Computed values

1. C2H4 adsorbed on Si(111), with one H on each top Si atom, coverage 0.87 per nm², reacted: C2H5 (with H from the surface, on Si): HSE06-D3//r2SCAN+rVV10 (remark: not checked against measurements; other products may be lower) E_ads for reactive adsorption from the gas phase (negative if exothermic) -1.73 eV
2. gaseous BBr3(py), name: tribromo(pyridine)boron: PBE0-D3(BJ)//ωB97X-D3(BJ) (remark: not checked against measurements) IE_v 8.80 eV, IE_ad 8.53 eV, EA_v 1.14 eV, adiabatic electron affinity (AEA) 1.57 eV, anion VDE 1.80 eV
3. the aqueous equilibrium [SnCl4(H2O)2] + Cl⁻ ⇌ [SnCl5(H2O)]⁻ + H2O: PBE0-D3(BJ)/SMD//B3LYP-D4 with 12 explicit outer waters (remark: the same calculation in ωB97M-V/SMD missed its lab check; the method's mean absolute error on like measurements is 2.2 log units) base-10 logarithm of the binding constant K at 25 °C -4.0
4. unsupported 8-cation-layer ZrO2 (110) slab cleaved from the cubic Fm-3m phase, without adsorbed species: r2SCAN+rVV10 (remark: not checked against measurements; the film left that phase as it relaxed, and what it became depends on the search) surface excess energy per unit area relative to the parent crystal, averaged over both sides 1.547 J/m2, relative energy ΔE referenced to monoclinic P21/c bulk 578.7 meV per cation, abs. face-to-face vacuum-level offset 0.00 eV
5. orthorhombic NiSi [No. 62]: RPBE (remark: not checked against measurements) λ 0.233, transport e-ph coupling strength in the a direction, λ_tr,a 0.287, λ_tr (∥ b) 0.295, transport EPC constant λ_tr (c axis) 0.227, logarithmic mean phonon energy, ω_log 22.0 meV
6. clean MgO(100), surface Mg atom (bonded to 5 O, and to O of the adsorbate; 0.2 Å above the adsorbate-free surface's top heavy atom; one of 2 alike) beside intact adsorbed HCOOH, surface concentration Γ = 0.71 nm⁻²: r2SCAN ΔSCF on r2SCAN+rVV10 geometries (remark: its calibration, in a metal, may not carry over; at best metastable, as a reacted form is lower) Mg 2p3/2 core-level binding energy (CLBE, from the surface's pre-adsorption vacuum level, aligned to one measured peak) 53.63 eV
7. amorphous In-Ga oxide (In:Ga = 1:1), Ga atom (bonded to 4 O; 2.94 Å from the defect) at interstitial H (charge -1; as H on metal; nearest metals In at 1.8 Å, Ga at 2.7 Å, In at 2.8 Å, Ga at 2.9 Å and Ga at 3.1 Å): r²SCAN (remark: not checked against measurements; a learned potential made the glass; usually not the lowest form at this charge; without the cell's charged background, about 0.2 eV higher per unit of positive charge; with the core hole its sign may differ) initial-state Ga 1s core-level binding energy shift relative to the Ga average in the defect-free film 0.17 eV, initial-state ΔBE(Ga 1s) vs. the same atom without the defect 0.00 eV
8. gas-phase ion-pair formation e⁻ + Ru(MeCp)H → Ru(MeCp)⁺ + H⁻ + e⁻: r2SCAN-D4//ωB97X-D3(BJ) (remark: not checked against measurements) thermodynamic threshold energy at 0 K 8.15 eV
9. ZrCp2Me2 adsorbed on α-cristobalite SiO2(101) with 4.9 single silanols per nm², undissociated, 0.61 molecules/nm²: RPBE-D3//r2SCAN+rVV10 (remark: the same calculation in r2SCAN+rVV10 missed its lab check) adsorption energy, defined as E(adsorbate/surface) − E(surface) − E(free adsorbate) -0.75 eV
10. HfO4Zr [No. 7], gallium substituting for hafnium (Ga(Hf)), polar orthorhombic phase, Hf and Zr in alternate (001) planes, charge 0, spin 1/2, about C1 symmetry, nucleus: Zr with 7 O at 2.01 to 2.36 Å, 2.36 Å from the atom with the most spin: DD-PBE0 on HSE06 geometries (remark: a lower, rearranged state exists; the isotropic part is numerically unsure by about 3 MHz; the isotropic part lacks core polarization) isotropic ⁹¹Zr HFCC 5.65 MHz
11. N_Si in RhSi(011) (MnP type, Si termination, depth 2.6 Å), lattice parameters b < a < c, N moves off the lattice site on relaxation: r2SCAN+rVV10 on rescaled rev-vdW-DF2 geometries (remark: the same calculation in rev-vdW-DF2 missed its lab check on pure metals; a whole plane shifted sideways, so it may depend on the slab's size) substitutional impurity formation energy (μ_N set by gaseous NH3 minus 3/2 H2, μ_Si by bulk solid Si) 4.78 eV, E_seg (vs. equivalent site 4.2 Å deep, negative when this site is preferred) -0.03 eV
12. Ge (Fd-3m) doped with 0.781 at.% substitutional Tl (3.4×10²⁰ cm⁻³), periodically doped with neutral impurities, r2SCAN cell parameters from before doping: r²SCAN mean stress-free linear lattice strain 0.151 %, linear lattice strain per unit dopant concentration 4.41 Å3
13. orthorhombic GeSe, zinc substituting for germanium (Zn(Ge)): r2SCAN+rVV10 with HSE06 band edges (remark: a charge may not be stable) (0/2-) level relative to the valence band maximum 1.16 eV, (0/2-) level's depth below the conduction band minimum 0.20 eV
14. a-In-Ga-O (cation ratio In:Ga = 3:1), In atom (bonded to 6 O at 2.13 to 2.32 Å), pristine, quenched model 4: HSE06 on r2SCAN geometries (remark: such values missed their lab check, which had only other elements; a learned potential made the glass; the sign means little, as η is near 1) C_Q (e²qQ/h) of ¹¹⁵In 174 MHz
15. gaseous Ga(O2CH)3, name: tris(formato)gallium: binary-encounter-Bethe (BEB) theory on Hartree-Fock orbitals with an ωB97M-V threshold (remark: not checked against measurements) peak electron-impact total ionization cross section (TICS) 15.1 Å², energy of the electron-impact ionisation cross-section maximum 102 eV
16. gaseous AlH2(PMe3), name: dihydrido(trimethylphosphine)aluminium: ωB97M-V//ωB97X-D3(BJ) (remark: not checked against measurements) IE_ad 5.14 eV